Crystal	Symmetry	Functional	Result
RbTlZrTe₃	#11	r2SCAN+rVV10	mean Bader basin volume (Rb) 29.7 Å³; mean Bader basin volume (Tl) 31.3 Å³; mean Bader basin volume (Zr) 15.7 Å³; mean Bader basin volume (Te) 44.6 Å³
TbPdGa₂	#63	r²SCAN	field gradient Vzz (Pd) -4.27 ×10²¹ V/m²; field gradient's asymmetry (Pd) 0.77; quadrupole coupling size (Pd) 68.2 MHz; highest NQR line (Pd) 18.7 MHz; field gradient Vzz (Ga) 3.87 ×10²¹ V/m²; field gradient's asymmetry (Ga) 0.24
La₂Ni₂In	#127	r²SCAN	colour CIELAB (L*) 80; colour CIELAB (a*) 0.00; colour CIELAB (b*) 1; colour CIELAB (C*) 1
Ti₂TaNi₂Al₅	#127	r²SCAN	states at the Fermi level 0.65 per eV per atom
AgNi₂S₃	#164	r²SCAN	states at the Fermi level per eV per atom of its element (Ag 4d) 0.020; states at the Fermi level per eV per atom of its element (Ni 3d) 0.055; states at the Fermi level per eV per atom of its element (S 3p) 0.043
SrCaCuO₂Br₂	#107	r2SCAN+U+rVV10	largest spin moment within a sphere 0.59 μB
Y₃AsTe₂	#164	r2SCAN+rVV10	mean Bader charge (Y) 1.69 e; mean Bader charge (As) -2.03 e; mean Bader charge (Te) -1.53 e
ReBr₂Cl₂	#12	HSE	computed band gap 2.10 eV
Sc₃MoO₆	#148	r2SCAN+U	elastic constant (C11) 288 GPa; elastic constant (C12) 120 GPa; elastic constant (C13) 147 GPa; elastic constant (C33) 261 GPa; elastic constant (C44) 76.1 GPa; elastic constant (C14) -3.9 GPa
Na₂UGeTe₄	#10	r2SCAN+rVV10	mean Bader charge (Na) 0.85 e; mean Bader charge (U) 1.77 e; mean Bader charge (Ge) 0.55 e; mean Bader charge (Te) -1.00 e
Cs2K2HgBi2	R-3m	r2SCAN with spin–orbit coupling	valence spin splitting 0.00 meV; valence spin splitting coefficient α 0.00 eV Å; conduction spin splitting 0.00 meV; conduction spin splitting coefficient α 0.00 eV Å
C₁₆H₁₄FeN₆S₄	#2	HSE	computed least direct gap 2.29 eV
C₂₀H₁₂CuN₂O₄	#14	r2SCAN+rVV10	field gradient Vzz (N) -5.56 ×10²¹ V/m²; field gradient's asymmetry (N) 0.02; quadrupole coupling size (N) 2.75 MHz; highest NQR line (N) 2.07 MHz; field gradient Vzz (Cu) -5.29 ×10²¹ V/m²; field gradient's asymmetry (Cu) 0.28
Tl₄YNp₃S₈	#166	r2SCAN+rVV10 shifted to the HSE06 gap	refractive index at 589 nm (across c) 3.71; refractive index at 589 nm (along c) 2.87
ZrTiSbAs	P63mc	r²SCAN	field gradient Vzz (As) 2.26 ×10²¹ V/m²; field gradient's asymmetry (As) 0.00; quadrupole coupling size (As) 17.0 MHz; highest NQR line (As) 8.51 MHz
Yb₄O₄Se₃	#12	r²SCAN	plasma frequency 3.45 eV; rms Fermi velocity 2.42 ×10⁵ m/s; resistivity times mean free path 24.7 ×10⁻¹⁶ Ω m²; lowest plasma frequency 0.68 eV; highest plasma frequency 5.71 eV; resistivity times mean free path along best axis 11.3 ×10⁻¹⁶ Ω m²